Simulation summary

Crystal, Space group, System, Functional, Result
Sc6In2O, Fm-3m, "Va_Sc (q = 0) center, 36-atom cell", LDA, density of states N(E) averaged over approximately EF ± 0.4 eV 1.014 states/eV per atom
ZrTaSe2Te2, P-3m1, "Nb_Ta center, 14.3% Nb", PBEsol+DMFT, largest persistent d-electron local moment in the paramagnet 0.214 Bohr magnetons; largest instantaneous d-shell moment m_inst 1.776 Bohr magnetons